Calculated properties

| crystal | symmetry | case | method | result |
|---|---|---|---|---|
| Cu3PSe4 | P-43m | - | AM05+SOC | density of states within about 0.2 eV of the Fermi level 0.359 states/eV per atom |
| LaSr2Ca3 | P4/mmm | - | DFT-PBEsol | volume 42.8 Å³/atom |
| CsLiCdO2 | P3m1 | - | MS-PBEl | energy of formation -1.15 eV/atom |
| Ti3CoIr2Al6 | Cmmm | under 10 GPa | DFT-r2SCAN | density of states within about 0.4 eV of the Fermi level 0.573 states/eV per atom |